DFT results

reduced-density amorphous InGaZnO4 (ρ = 5.24 g cm⁻³), Zn atom (with a share of the trapped electrons; neighbours O at 2.01, 2.02 and 2.03 Å; nearest metal Zn at 2.56 Å; 1.86 Å from the defect) at an O vacancy holding one H (charge -1; as H on metal; the missing O was bonded to 1 In and 2 Zn; nearest metals In at 1.7 Å, Zn at 1.8 Å, Zn at 1.9 Å, Zn at 2.5 Å and Zn at 3.2 Å) by r2SCAN meta-GGA (remark: such values missed their lab check; a learned potential made the glass; metals trap two of the electrons, and in HSE06 such forms are almost never as stable as charge +1) → zinc-67 quadrupolar coupling C_Q -10.7 MHz, electric-field-gradient (EFG) asymmetry η 0.80